Relaxed structures from a DFT study of Ce on Al's site in Al7BN8 (Cm)

They can include metastable forms and reference structures, such as a clean host or a free molecule. Learned potentials proposed many of the starting structures, and made any amorphous part.

A periodic cell (Al104B15CeN120, charge -1, atomic moments summing to 1.3 μB), relaxed in r2SCAN with forces of up to 0.25 eV/Å left:
240
Lattice="9.7746 -9.1373 5.2844 -9.7746 -9.1373 -5.2844 4.8652 -9.1373 -10.5552" pbc="T T T"
N -1.706 -20.07 -13.338
Al 0.045 -22.861 -13.132
Al -4.965 -16.686 -13.068
Al 0.016 -13.707 -13.142
Al 0.106 -16.749 -13.033
N -1.736 -16.906 -12.553
N 0.861 -21.36 -12.281
N 0.647 -18.339 -12.265
N -4.228 -15.21 -12.268
N 0.828 -15.202 -12.254
Al -2.364 -15.115 -12.227
B -2.524 -17.906 -11.853
N 2.98 -21.315 -10.66
N 2.974 -15.221 -10.666
N 3.043 -24.323 -10.558
Al -0.034 -18.276 -10.552
Al -0.026 -12.172 -10.553
N -1.923 -12.14 -10.642
Al 4.891 -24.348 -10.529
Al 0.118 -21.311 -10.545
Al 4.88 -21.325 -10.544
N -1.964 -18.271 -10.49
N 3.12 -18.268 -10.526
Al -4.899 -15.202 -10.542
N -1.776 -15.156 -10.461
Al 0.099 -15.205 -10.509
Al 4.869 -15.228 -10.544
N 3.13 -12.178 -10.534
N 5.532 -10.618 -9.652
N 5.071 -25.932 -9.602
Al 2.452 -22.855 -9.638
N 5.483 -22.84 -9.633
N 0.597 -19.767 -9.632
Al 2.481 -19.759 -9.643
N 5.481 -19.821 -9.624
N 0.587 -16.77 -9.637
Al 2.475 -16.777 -9.646
N -4.289 -16.697 -9.607
N 5.48 -16.726 -9.627
N -4.287 -13.705 -9.629
Al -2.409 -13.675 -9.601
N 0.612 -13.661 -9.625
Al 2.49 -13.666 -9.64
N 5.494 -13.729 -9.63
N 0.598 -10.681 -9.63
Al 2.47 -10.694 -9.644
Al -2.408 -16.637 -9.547
Al 4.947 -22.834 -7.853
Al 0.063 -19.805 -7.856
Al 4.941 -16.755 -7.85
Al 9.815 -16.749 -7.855
Al -4.826 -13.69 -7.855
Al 0.074 -13.696 -7.85
Al 4.96 -13.682 -7.851
N -6.737 -10.851 -7.888
Al -4.823 -10.671 -7.867
Al 0.06 -10.639 -7.857
Al 5.035 -10.63 -7.851
N 3.023 -22.966 -7.805
N 7.902 -19.888 -7.781
Al 4.937 -19.77 -7.849
Al 9.813 -19.816 -7.849
N 3.02 -19.659 -7.798
N 3.02 -16.868 -7.801
Al 0.072 -16.727 -7.849
N 7.906 -16.647 -7.796
N 7.904 -13.928 -7.78
N -1.844 -13.807 -7.77
N 3.045 -13.568 -7.808
N 3.083 -10.725 -7.827
N -1.848 -10.519 -7.793
N 7.888 -22.58 -7.727
N -1.846 -16.599 -7.744
N 2.944 -7.46 -7.734
N -4.03 -9.125 -7.053
N 0.649 -21.314 -6.992
Al 2.489 -21.32 -6.996
N 5.678 -21.294 -7.003
B 7.329 -21.274 -6.985
N 10.41 -21.326 -6.986
N 0.808 -18.266 -7.015
B 2.44 -18.263 -7.001
N 5.526 -18.262 -6.981
Al 7.369 -18.263 -6.963
N 10.559 -18.283 -7.019
N -4.065 -15.214 -7.002
B -2.429 -15.212 -6.963
N 0.66 -15.213 -6.991
Al 2.503 -15.212 -6.982
N 5.692 -15.231 -7.013
B 7.344 -15.245 -7.011
N 10.409 -15.241 -6.999
B -7.305 -12.262 -7.043
Al 7.405 -12.25 -7.013
N -4.224 -12.178 -7.003
Al -2.384 -12.165 -6.968
N 0.831 -12.159 -7.024
N 5.556 -12.164 -6.995
B 2.475 -12.15 -7.002
B -2.421 -9.123 -7.023
N 0.641 -9.136 -6.982
Al 2.473 -9.139 -6.962
N 5.741 -9.04 -6.932
N -6.777 -12.31 -5.512
N 2.98 -12.135 -5.486
N 2.965 -18.262 -5.402
N 12.68 -18.31 -5.435
N -1.904 -15.221 -5.382
N 7.879 -15.245 -5.39
N -6.476 -9.429 -5.438
N -1.904 -9.123 -5.391
N 2.971 -6.084 -5.393
N 3.122 -21.328 -5.277
Al 4.997 -21.302 -5.253
Al 0.115 -18.274 -5.262
Al 4.866 -18.26 -5.268
Al 14.549 -18.321 -5.297
Al -0.004 -15.218 -5.275
N 3.136 -15.21 -5.254
Al 5.019 -15.215 -5.254
Al 9.779 -15.241 -5.269
Al -4.875 -12.195 -5.282
N -1.716 -12.192 -5.258
Al 0.151 -12.181 -5.261
Al 4.88 -12.186 -5.282
N 8.019 -12.17 -5.263
Al -4.658 -9.218 -5.295
Al -0.009 -9.128 -5.265
N 8.016 -18.256 -5.239
Al 9.901 -18.263 -5.246
N 3.116 -9.123 -5.237
Al 4.975 -9.122 -5.186
Al 0.087 -6.092 -5.248
Al -7.215 -10.815 -4.473
N 0.602 -19.821 -4.367
Al 2.481 -19.839 -4.405
N 5.49 -19.756 -4.357
Al -2.399 -16.784 -4.366
Al 7.373 -16.77 -4.353
N 0.599 -16.726 -4.36
Al 2.477 -16.7 -4.378
Al 12.326 -16.72 -4.36
N -4.265 -13.69 -4.351
Al -2.378 -13.666 -4.354
N 0.636 -13.73 -4.367
Al 2.522 -13.661 -4.423
N 5.555 -13.675 -4.396
Al 7.412 -13.682 -4.378
N -4.157 -10.731 -4.386
Al -2.322 -10.703 -4.359
Al -2.435 -7.589 -4.355
Al 2.478 -7.628 -4.351
N 0.595 -4.546 -4.359
Al 2.477 -4.538 -4.382
Al 7.371 -19.738 -4.348
N 5.48 -16.766 -4.344
N 10.414 -16.728 -4.345
N 10.354 -13.722 -4.345
N 5.459 -10.69 -4.332
Al 7.34 -10.736 -4.308
N 0.618 -10.632 -4.349
Al 2.503 -10.629 -4.346
N -4.355 -7.629 -4.337
N 0.6 -7.629 -4.347
Ce -7.262 -7.777 -4.154
N 3.173 -13.43 -2.763
Al 0.037 -16.806 -2.593
Al 9.855 -16.754 -2.576
Al 4.952 -16.723 -2.563
Al 0.131 -13.705 -2.582
Al 9.824 -13.685 -2.568
Al 4.973 -13.65 -2.623
Al -4.765 -10.728 -2.632
Al 0.092 -10.678 -2.563
Al 0.05 -7.606 -2.57
Al 0.06 -4.589 -2.579
N 3.03 -4.478 -2.555
N -1.86 -16.889 -2.525
N 7.935 -16.864 -2.515
N 2.999 -16.669 -2.509
N -1.8 -13.596 -2.523
N 7.921 -13.574 -2.512
N -1.811 -10.796 -2.51
N 7.924 -10.785 -2.491
Al 4.93 -10.647 -2.55
N 3.019 -10.44 -2.487
N 3.032 -7.717 -2.516
Al 4.94 -7.608 -2.548
N -1.872 -7.497 -2.517
N -1.849 -4.697 -2.516
Al 2.506 -18.392 -1.764
N 0.661 -18.299 -1.71
N 0.806 -15.301 -1.723
Al -2.4 -15.226 -1.729
N 5.529 -15.197 -1.729
Al 7.37 -15.217 -1.704
N 10.561 -15.212 -1.711
B 12.184 -15.233 -1.69
B -2.405 -12.206 -1.704
N 0.677 -12.191 -1.7
N 5.738 -12.157 -1.715
B 7.335 -12.167 -1.691
Al 2.524 -12.123 -1.71
Al -2.379 -9.165 -1.697
N 0.811 -9.127 -1.728
B 2.458 -9.127 -1.723
N 5.54 -9.127 -1.705
Al 7.379 -9.133 -1.686
B -2.432 -6.069 -1.697
N 0.648 -6.095 -1.71
Al 2.49 -6.096 -1.699
Al -2.392 -3.05 -1.703
N 0.816 -3.065 -1.746
B 2.344 -15.53 -1.606
N 2.988 -15.13 -0.352
N 7.868 -12.186 -0.099
N 2.979 -9.138 -0.104
Al 4.856 -15.213 -0.004
N 7.982 -15.236 0.038
N 3.131 -12.185 0.042
Al 5.003 -12.184 0.025
Al 9.758 -12.184 0.006
Al 0.132 -9.136 0.028
Al 4.874 -9.14 0.013
N 8.016 -9.139 0.037
N 3.139 -6.122 0.022
Al 5.013 -6.095 0.035
Al 0.141 -3.049 0.021
Al 2.517 -13.721 0.929
N 5.491 -13.727 0.925
Al 7.366 -13.736 0.926
Al 2.498 -10.695 0.929
N 5.495 -10.637 0.929
Al 7.372 -10.633 0.92
Al 2.495 -7.599 0.922
N 5.501 -7.644 0.926
Al 2.511 -4.638 0.917
Al 9.84 -10.675 2.695
N 7.924 -10.549 2.754
B 7.311 -9.159 3.564

A periodic cell (Al104B15CeN120, charge -2, atomic moments summing to 0.9 μB), relaxed in r2SCAN with forces of up to 0.29 eV/Å left:
240
Lattice="9.7746 -9.1373 5.2844 -9.7746 -9.1373 -5.2844 4.8652 -9.1373 -10.5552" pbc="T T T"
N -1.696 -20.103 -13.352
Al -0.044 -13.743 -13.162
Al 0.044 -22.855 -13.133
Al -4.961 -16.69 -13.066
Al 0.072 -16.723 -13.044
N -1.74 -16.984 -12.549
N 0.867 -21.357 -12.282
N 0.65 -18.329 -12.277
N -4.199 -15.216 -12.291
Al -2.302 -15.101 -12.331
N 0.853 -15.205 -12.248
B -2.533 -17.936 -11.845
N 2.989 -21.313 -10.661
N 2.985 -15.222 -10.66
N 3.044 -24.315 -10.565
Al -0.042 -18.273 -10.567
Al -4.874 -15.202 -10.564
Al -0.034 -12.172 -10.562
N -1.928 -12.109 -10.612
Al 4.897 -24.347 -10.532
Al 0.122 -21.309 -10.547
Al 4.896 -21.332 -10.536
N -1.971 -18.286 -10.47
N 3.122 -18.265 -10.532
N -1.771 -15.156 -10.504
Al 0.1 -15.205 -10.521
Al 4.875 -15.228 -10.544
N 3.125 -12.182 -10.541
Al 2.484 -19.757 -9.651
Al 2.474 -16.776 -9.652
Al 2.465 -10.697 -9.653
N 5.525 -10.628 -9.656
N 5.024 -25.94 -9.607
Al 2.463 -22.852 -9.637
N 5.493 -22.846 -9.631
N 0.6 -19.762 -9.639
N 5.481 -19.818 -9.621
N 0.588 -16.77 -9.642
N -4.287 -16.696 -9.614
N 5.484 -16.726 -9.626
Al -2.402 -16.632 -9.573
N -4.285 -13.703 -9.637
Al -2.404 -13.676 -9.631
N 0.61 -13.661 -9.63
Al 2.487 -13.669 -9.646
N 5.498 -13.728 -9.631
N 0.595 -10.681 -9.633
Al 4.972 -22.827 -7.851
Al 0.067 -19.804 -7.863
Al 0.068 -16.724 -7.857
Al 4.938 -16.748 -7.852
Al 9.817 -16.748 -7.857
Al -4.822 -13.688 -7.863
Al 0.069 -13.695 -7.858
Al 4.96 -13.681 -7.852
N -6.741 -10.852 -7.883
Al -4.827 -10.663 -7.858
Al 0.059 -10.636 -7.86
Al 5.029 -10.635 -7.853
N 3.034 -22.962 -7.803
Al 4.933 -19.757 -7.846
N 7.899 -19.839 -7.774
Al 9.805 -19.822 -7.849
N 3.015 -19.651 -7.803
N 3.018 -16.865 -7.806
N -1.849 -16.593 -7.758
N 7.907 -16.631 -7.794
N 7.905 -13.929 -7.778
N -1.848 -13.809 -7.784
N 3.044 -13.567 -7.815
N 3.076 -10.727 -7.835
N -1.848 -10.509 -7.783
N 7.852 -22.465 -7.668
N 2.946 -7.459 -7.727
N 0.656 -21.311 -6.996
Al 2.498 -21.317 -6.997
N 5.655 -21.264 -6.99
N 10.397 -21.343 -6.997
B 7.32 -21.226 -6.963
N 0.805 -18.264 -7.021
B 2.438 -18.263 -7.007
N 10.556 -18.284 -7.02
N 5.521 -18.248 -6.976
Al 7.367 -18.238 -6.956
N -4.065 -15.212 -7.006
B -2.429 -15.21 -6.976
N 0.658 -15.212 -6.996
Al 2.501 -15.209 -6.989
N 5.692 -15.228 -7.012
B 7.351 -15.242 -7.015
N 10.411 -15.238 -7.003
B -7.303 -12.256 -7.046
Al 7.403 -12.256 -7.011
N -4.225 -12.176 -7.005
Al -2.384 -12.164 -6.975
N 0.827 -12.159 -7.03
N 5.555 -12.166 -6.992
B 2.474 -12.144 -7.011
N -4.027 -9.119 -7.047
B -2.418 -9.119 -7.015
N 0.644 -9.135 -6.982
Al 2.476 -9.139 -6.96
N 5.724 -9.058 -6.929
N -6.779 -12.305 -5.517
N 2.977 -12.134 -5.502
N 2.961 -18.263 -5.409
N 12.677 -18.318 -5.445
N -1.906 -15.22 -5.388
N 7.888 -15.243 -5.389
N -6.476 -9.423 -5.437
N -1.896 -9.118 -5.387
N 2.987 -6.083 -5.398
N 3.119 -21.324 -5.273
Al 0.11 -18.277 -5.269
Al 4.863 -18.253 -5.264
Al 14.547 -18.329 -5.302
Al -0.007 -15.217 -5.279
N 3.134 -15.211 -5.26
Al 5.019 -15.214 -5.253
Al 9.79 -15.241 -5.268
Al -4.878 -12.188 -5.282
N -1.715 -12.191 -5.264
Al 0.153 -12.18 -5.265
Al 4.876 -12.191 -5.277
N 8.022 -12.172 -5.261
Al -4.665 -9.209 -5.29
Al -0.003 -9.127 -5.264
Al 4.994 -21.29 -5.246
Al 9.903 -18.26 -5.245
N 8.016 -18.243 -5.23
N 3.114 -9.129 -5.232
Al 4.974 -9.127 -5.184
Al 0.09 -6.091 -5.248
Al -7.219 -10.804 -4.475
N 0.601 -19.82 -4.37
Al 2.479 -19.836 -4.402
Al -2.402 -16.783 -4.373
N 0.593 -16.729 -4.369
Al 2.471 -16.705 -4.389
Al 12.356 -16.721 -4.362
N -4.266 -13.685 -4.354
Al -2.378 -13.664 -4.358
N 0.637 -13.731 -4.372
Al 2.523 -13.655 -4.433
N 5.565 -13.679 -4.396
Al 7.418 -13.684 -4.377
N -4.152 -10.727 -4.389
Al -2.319 -10.699 -4.363
Al -2.439 -7.585 -4.351
Al 2.489 -7.626 -4.353
N 0.604 -4.546 -4.361
Al 2.486 -4.541 -4.384
N 5.483 -19.744 -4.346
Al 7.367 -19.721 -4.332
N 5.48 -16.76 -4.338
Al 7.373 -16.76 -4.344
N 10.429 -16.727 -4.345
N 10.36 -13.718 -4.345
N 5.455 -10.696 -4.327
Al 7.337 -10.743 -4.298
N 0.621 -10.635 -4.348
Al 2.507 -10.639 -4.337
N -4.348 -7.629 -4.338
N 0.61 -7.627 -4.349
Ce -7.301 -7.754 -4.143
N 3.201 -13.358 -2.805
Al 0.026 -16.816 -2.602
Al 9.863 -16.75 -2.577
Al 4.945 -16.716 -2.555
Al 0.134 -13.709 -2.585
Al 9.828 -13.684 -2.567
Al 4.98 -13.644 -2.619
Al -4.762 -10.723 -2.636
Al 0.096 -10.68 -2.56
Al 0.058 -7.605 -2.572
Al 4.944 -7.607 -2.555
Al 0.065 -4.591 -2.582
N 3.035 -4.477 -2.558
N -1.867 -16.892 -2.532
N 7.94 -16.856 -2.51
N 2.99 -16.692 -2.534
N -1.798 -13.595 -2.53
N 7.925 -13.575 -2.51
N -1.807 -10.795 -2.512
N 7.929 -10.787 -2.488
Al 4.923 -10.653 -2.545
N 3.015 -10.433 -2.474
N 3.037 -7.712 -2.517
N -1.858 -7.497 -2.519
N -1.838 -4.698 -2.518
Al 2.499 -18.392 -1.757
N 0.816 -3.067 -1.75
N 0.652 -18.308 -1.717
N 0.79 -15.317 -1.739
Al -2.397 -15.224 -1.733
N 5.521 -15.193 -1.716
Al 7.363 -15.214 -1.693
N 10.568 -15.208 -1.71
B 12.194 -15.23 -1.69
B -2.4 -12.202 -1.704
N 0.679 -12.195 -1.699
N 5.747 -12.153 -1.71
B 7.34 -12.164 -1.685
Al 2.528 -12.125 -1.693
Al -2.381 -9.159 -1.704
N 0.814 -9.126 -1.728
B 2.46 -9.129 -1.719
N 5.54 -9.125 -1.709
Al 7.378 -9.13 -1.696
B -2.427 -6.071 -1.698
N 0.655 -6.095 -1.709
Al 2.496 -6.093 -1.7
Al -2.407 -3.062 -1.711
B 2.322 -15.587 -1.611
N 2.973 -15.142 -0.412
N 7.88 -12.184 -0.1
N 2.978 -9.14 -0.102
Al 4.82 -15.209 0.026
N 7.989 -15.234 0.042
Al 5 -12.186 0.029
Al 9.765 -12.186 0.003
Al 0.135 -9.136 0.027
Al 4.872 -9.14 0.01
N 8.012 -9.139 0.029
N 3.14 -6.119 0.023
Al 5.013 -6.091 0.032
Al 0.136 -3.054 0.015
N 3.13 -12.207 0.059
N 5.507 -13.715 0.92
Al 7.366 -13.734 0.929
Al 2.501 -10.707 0.94
N 5.493 -10.634 0.927
Al 7.369 -10.636 0.915
Al 2.498 -7.599 0.923
N 5.498 -7.641 0.921
Al 2.515 -4.63 0.917
Al 2.556 -13.787 0.988
Al 9.832 -10.682 2.691
N 7.917 -10.556 2.749
B 7.304 -9.165 3.562

A periodic cell (Al104B15CeN120, atomic moments summing to 0.9 μB), relaxed in r2SCAN with forces of up to 0.12 eV/Å left:
240
Lattice="9.7746 -9.1373 5.2844 -9.7746 -9.1373 -5.2844 4.8652 -9.1373 -10.5552" pbc="T T T"
N -1.72 -20.058 -13.333
Al 0.043 -22.875 -13.137
Al -4.961 -16.692 -13.082
Al 0.066 -13.704 -13.131
Al 0.121 -16.783 -13.024
N -1.752 -16.84 -12.632
N 0.846 -21.368 -12.281
N 0.644 -18.356 -12.262
N -4.238 -15.214 -12.264
N 0.821 -15.219 -12.257
Al -2.397 -15.13 -12.135
B -2.518 -17.88 -11.901
N 2.97 -21.323 -10.664
N 2.971 -15.231 -10.668
N -1.914 -12.179 -10.675
N 3.045 -24.323 -10.56
Al 4.863 -21.325 -10.552
Al 0.107 -21.325 -10.546
N -1.95 -18.255 -10.539
Al -0.022 -18.287 -10.545
N 3.119 -18.282 -10.528
Al -4.913 -15.215 -10.536
Al 0.111 -15.219 -10.499
Al 4.869 -15.236 -10.548
Al -0.014 -12.186 -10.549
N 3.134 -12.187 -10.527
N -1.765 -15.173 -10.425
N 5.533 -10.618 -9.657
N 5.069 -25.93 -9.617
Al 2.443 -22.862 -9.642
N 5.488 -22.834 -9.634
N 0.588 -19.781 -9.63
Al 2.474 -19.771 -9.643
N 5.484 -19.831 -9.633
N 0.596 -16.783 -9.634
Al 2.482 -16.79 -9.644
N -4.286 -16.707 -9.608
N 5.48 -16.737 -9.633
N -4.282 -13.721 -9.631
Al -2.406 -13.687 -9.582
N 0.618 -13.674 -9.621
Al 2.496 -13.674 -9.634
N 5.492 -13.738 -9.632
N 0.601 -10.696 -9.626
Al 2.473 -10.709 -9.632
Al -2.406 -16.658 -9.533
Al 4.932 -22.849 -7.861
Al 0.057 -19.815 -7.854
Al 4.941 -19.79 -7.857
Al 9.827 -19.824 -7.851
Al 4.947 -16.771 -7.854
Al 9.817 -16.76 -7.859
Al -4.829 -13.703 -7.856
Al 4.961 -13.693 -7.852
N -6.735 -10.852 -7.893
Al -4.822 -10.687 -7.877
Al 0.065 -10.653 -7.853
Al 5.042 -10.636 -7.855
N 3.016 -22.975 -7.808
N 7.919 -22.72 -7.798
N 7.91 -19.941 -7.794
N 3.025 -19.679 -7.804
N 3.027 -16.884 -7.804
Al 0.077 -16.743 -7.845
N 7.907 -16.671 -7.804
N 7.901 -13.94 -7.785
N -1.839 -13.816 -7.763
Al 0.078 -13.711 -7.845
N 3.045 -13.577 -7.794
N 3.086 -10.75 -7.804
N -1.842 -10.541 -7.804
N -1.841 -16.62 -7.74
N 2.948 -7.469 -7.74
N -4.018 -9.147 -7.06
N 0.643 -21.324 -6.994
Al 2.481 -21.33 -6.999
N 5.696 -21.326 -7.017
B 7.328 -21.307 -6.997
N 10.421 -21.33 -6.981
N 0.812 -18.281 -7.014
B 2.447 -18.28 -6.999
N 5.534 -18.285 -6.994
Al 7.376 -18.293 -6.972
N 10.568 -18.291 -7.024
B 7.342 -15.252 -7.016
N 10.403 -15.253 -7
N -4.064 -15.229 -7.006
B -2.427 -15.226 -6.958
N 0.663 -15.228 -6.99
Al 2.505 -15.233 -6.984
N 5.693 -15.241 -7.018
B -7.306 -12.264 -7.042
Al 7.403 -12.26 -7.02
N -4.224 -12.191 -7.009
Al -2.386 -12.174 -6.967
N 0.842 -12.176 -7.016
B 2.472 -12.184 -6.991
N 5.554 -12.174 -6.996
B -2.419 -9.139 -7.034
N 0.643 -9.148 -6.983
Al 2.474 -9.148 -6.966
N 5.751 -9.034 -6.948
N -6.779 -12.319 -5.513
N -6.467 -9.449 -5.453
N 2.977 -18.284 -5.416
N 12.678 -18.323 -5.429
N -1.902 -15.232 -5.382
N 7.869 -15.247 -5.391
N 2.985 -12.177 -5.413
N -1.915 -9.13 -5.392
N 2.964 -6.098 -5.393
N 3.128 -21.345 -5.286
Al 5.002 -21.321 -5.259
Al 0.125 -18.278 -5.254
Al 4.879 -18.279 -5.279
N 8.032 -18.281 -5.253
Al 14.542 -18.327 -5.309
Al -0.001 -15.234 -5.272
N 3.143 -15.237 -5.263
Al 5.021 -15.238 -5.261
Al 9.773 -15.248 -5.271
Al -4.877 -12.204 -5.29
N -1.718 -12.2 -5.259
Al 0.147 -12.19 -5.26
Al 4.886 -12.188 -5.286
N 8.006 -12.185 -5.266
Al -4.647 -9.227 -5.303
Al -0.018 -9.134 -5.271
Al 9.916 -18.276 -5.249
N 3.124 -9.134 -5.244
Al 4.984 -9.127 -5.197
Al 0.092 -6.102 -5.249
Al -7.215 -10.824 -4.478
Al 2.487 -19.854 -4.411
N 0.607 -19.831 -4.37
N 5.501 -19.777 -4.367
Al 7.381 -19.76 -4.365
Al -2.387 -16.793 -4.357
N 5.506 -16.785 -4.365
Al 7.388 -16.791 -4.367
N 0.618 -16.732 -4.355
Al 2.502 -16.727 -4.373
N 10.415 -16.736 -4.351
Al 12.328 -16.724 -4.367
N -4.273 -13.698 -4.357
Al -2.39 -13.674 -4.362
N 0.625 -13.737 -4.362
Al 2.501 -13.738 -4.395
N 5.505 -13.684 -4.368
Al 7.388 -13.688 -4.373
N -4.163 -10.739 -4.385
Al -2.327 -10.713 -4.361
N 0.612 -10.636 -4.356
Al 2.492 -10.632 -4.363
Al -2.436 -7.595 -4.354
Al 2.475 -7.646 -4.355
N 0.589 -4.553 -4.36
Al 2.472 -4.548 -4.384
N 10.347 -13.731 -4.347
N 5.476 -10.692 -4.346
Al 7.351 -10.73 -4.333
Ce -7.27 -7.777 -4.29
N -4.381 -7.616 -4.328
N 0.598 -7.641 -4.349
Al 0.088 -16.766 -2.573
Al 4.966 -16.756 -2.589
Al 9.862 -16.768 -2.583
N 3.045 -13.802 -2.576
Al 0.079 -13.698 -2.587
Al 4.965 -13.723 -2.593
Al 9.822 -13.694 -2.571
Al -4.774 -10.741 -2.635
Al 0.087 -10.683 -2.572
Al 4.947 -10.657 -2.564
Al 0.051 -7.617 -2.574
Al 0.064 -4.596 -2.578
N 3.028 -4.493 -2.56
N -1.836 -16.889 -2.517
N 7.945 -16.883 -2.525
N 3.056 -16.662 -2.54
N -1.831 -13.592 -2.528
N 7.915 -13.584 -2.514
N -1.815 -10.803 -2.514
N 7.912 -10.799 -2.503
N 3.034 -10.532 -2.523
N 3.032 -7.756 -2.517
Al 4.943 -7.626 -2.548
N -1.877 -7.511 -2.517
N -1.849 -4.706 -2.512
Al 2.528 -18.355 -1.794
N 0.678 -18.287 -1.708
Al -2.405 -15.234 -1.729
N 0.821 -15.224 -1.724
N 5.559 -15.241 -1.734
Al 7.394 -15.242 -1.71
N 10.559 -15.222 -1.716
B 12.181 -15.242 -1.695
B 2.475 -15.145 -1.734
B -2.423 -12.218 -1.711
N 0.672 -12.195 -1.708
Al 2.511 -12.179 -1.711
N 5.701 -12.192 -1.731
B 7.333 -12.195 -1.71
Al -2.38 -9.182 -1.697
N 0.819 -9.144 -1.732
B 2.453 -9.142 -1.717
N 5.542 -9.145 -1.707
Al 7.383 -9.148 -1.68
B -2.426 -6.082 -1.695
N 0.649 -6.108 -1.714
Al 2.49 -6.115 -1.705
Al -2.376 -3.051 -1.697
N 0.818 -3.069 -1.748
N 3.042 -15.049 -0.269
N 7.86 -12.194 -0.113
N 2.983 -9.144 -0.122
Al 0.03 -15.2 0.002
Al 4.904 -15.202 -0.025
N 7.986 -15.247 0.038
Al 5.017 -12.186 0.027
Al 9.756 -12.19 0.004
N 3.143 -12.15 0.019
Al 0.129 -9.146 0.025
Al 4.883 -9.148 0.011
N 8.024 -9.148 0.038
N 3.141 -6.135 0.014
Al 5.015 -6.107 0.032
Al 0.145 -3.056 0.019
N 5.508 -13.731 0.934
Al 7.383 -13.742 0.925
Al 2.505 -13.637 0.889
Al 2.497 -10.681 0.915
N 5.504 -10.644 0.928
Al 7.384 -10.639 0.922
N 5.508 -7.654 0.924
Al 2.494 -7.605 0.915
Al 2.511 -4.652 0.91
Al 9.858 -10.668 2.695
N 7.937 -10.554 2.757
B 7.323 -9.163 3.561
